[RPBE] Ga diffusion along the Σ7 (321)[-111] symmetric tilt grain boundary in fcc Au (remark: the same calculation in r2SCAN missed its lab check): total activation energy for diffusion along [1̄11] = 0.62 eV, total activation energy for diffusion along [14̄5] = 0.62 eV, activation energy difference relative to bulk diffusion, along the easiest direction = 0.08 eV, ΔQ + E_seg for the direction of lowest activation energy, with ΔQ = Q_gb − Q_bulk = -0.35 eV
[r2SCAN meta-GGA] C diffusion in bulk bcc Mo (remark: this method missed its lab check): activation energy for diffusion (including any defect formation energy) = 1.32 eV
[DFT (PBEsol)] Ni diffusion in bulk fcc Al (remark: the same calculation in r2SCAN missed its lab check): activation energy for diffusion (including any defect formation energy) = 1.63 eV
[RPBE] Zn diffusion along the Σ9 (221)[11̄0] STGB in fcc Cu (remark: the same calculation in r2SCAN missed its lab check): total activation energy for diffusion along [11̄0] = 0.78 eV, total activation energy for diffusion along [114̄] = 0.81 eV, activation energy difference relative to bulk diffusion, along the easiest direction = -0.86 eV, ΔQ + E_seg for the direction of lowest activation energy, with ΔQ = Q_gb − Q_bulk = -0.91 eV